Computed values

r²SCAN predicts that strontium metatantalate (SrTa$_{2}$O$_{6}$) [P4/mmm] has a highest phonon frequency of 994 cm-1, a highest longitudinal phonon frequency at gamma of 992 cm-1, a mean phonon frequency of 335 cm-1, a Debye temperature of the mean phonon frequency of 642 K, a widest phonon gap of 58 cm-1 and a zero point energy of 62.2 meV/atom.
r2SCAN+U gives Ca$_{2}$HfVO$_{6}$ [P2$_{1}$/c] a highest phonon frequency of 803 cm-1, a mean phonon frequency of 336 cm-1, a Debye temperature of the mean phonon frequency of 644 K, a widest phonon gap of 98 cm-1, a zero point energy of 62.5 meV/atom and an isochoric specific heat at 298 K of 0.485 J/(g K).